First-principles data

[r²SCAN] La3CuGe2 [Pnma]: signed spin polarisation of the current (majority +, minority −) = 50 %, lowest Drude plasma frequency in any crystal direction = 0.92 eV, largest principal plasma frequency = 1.87 eV, ρλ = 60.9 10⁻¹⁶ Ω m², ρλ figure of merit along the optimum axis = 36.9 10⁻¹⁶ Ω m², resistivity times electron mean free path along the axis where the product is largest = 128.3 10⁻¹⁶ Ω m²
[r2SCAN+rVV10] Hf2NCl2 [P-3m1]: signed spin polarisation of the current (majority +, minority −) = 0.0 %, rms Fermi velocity = 8.19 10⁵ m/s, lowest Drude plasma frequency in any crystal direction = 0.54 eV, ρλ = 19.6 10⁻¹⁶ Ω m², ρλ figure of merit along the optimum axis = 13.1 10⁻¹⁶ Ω m², largest principal plasma frequency = 5.57 eV
[r2SCAN+rVV10] BaNb6S8 [P-3]: signed spin polarisation of the current (majority +, minority −) = 20 %, rms Fermi velocity = 5.30 10⁵ m/s, lowest Drude plasma frequency in any crystal direction = 0.57 eV, ρλ = 41.1 10⁻¹⁶ Ω m², ρλ figure of merit along the optimum axis = 14.3 10⁻¹⁶ Ω m², resistivity times electron mean free path along the axis where the product is largest = 650.5 10⁻¹⁶ Ω m²
[r2SCAN+rVV10] ErNiSi2 [Cmcm]: signed spin polarisation of the current (majority +, minority −) = 0.0 %, rms Fermi velocity = 6.47 10⁵ m/s, lowest Drude plasma frequency in any crystal direction = 3.86 eV, ρλ = 14.9 10⁻¹⁶ Ω m², ρλ figure of merit along the optimum axis = 12.9 10⁻¹⁶ Ω m², resistivity times electron mean free path along the axis where the product is largest = 21.1 10⁻¹⁶ Ω m²
[r2SCAN+rVV10] LiSrNi2N2 [Amm2]: signed spin polarisation of the current (majority +, minority −) = 0.0 %, rms Fermi velocity = 6.44 10⁵ m/s, lowest Drude plasma frequency in any crystal direction = 1.07 eV, ρλ = 12.4 10⁻¹⁶ Ω m², ρλ figure of merit along the optimum axis = 4.3 10⁻¹⁶ Ω m², resistivity times electron mean free path along the axis where the product is largest = 271.6 10⁻¹⁶ Ω m²
[r²SCAN] LiScSi [P-62m]: signed spin polarisation of the current (majority +, minority −) = 0.0 %
[r2SCAN+rVV10] InNb6Te8 [P-3]: signed spin polarisation of the current (majority +, minority −) = 0.0 %, rms Fermi velocity = 3.17 10⁵ m/s, lowest Drude plasma frequency in any crystal direction = 0.50 eV, ρλ = 42.2 10⁻¹⁶ Ω m², ρλ figure of merit along the optimum axis = 15.0 10⁻¹⁶ Ω m², resistivity times electron mean free path along the axis where the product is largest = 460.8 10⁻¹⁶ Ω m²
[r²SCAN] NiAs-type CoSb: signed spin polarisation of the current (majority +, minority −) = 0.0 %